[r²SCAN+rVV10 with independent particles and r²SCAN+rVV10's gap] Cd2Ca2P2Te (space group R-3m): high-frequency dielectric constant ε_∞ in the independent-particle approximation = 8.94, polarization anisotropy of the absorption onset = 0.11 eV